Calculations on ScPdNiGa (F$\bar{4}$3m) (in the TiPdNiGa lattice) with DFT (r2SCAN) yield a mean nearest-neighbour (NN) spacing of 2.616 Å and an average nearest-neighbor distance at the 8-coordinate Sc site of 2.616 Å.

Calculations on Co$_{3}$Ga$_{2}$Ge (Cmmm) ([100]–[001] shear strain: +2.4%) with DFT (r2SCAN) yield a mean nearest-neighbour (NN) spacing of 2.434 Å and a shortest Co–neighbor distance in the first coordination shell of 2.417 Å.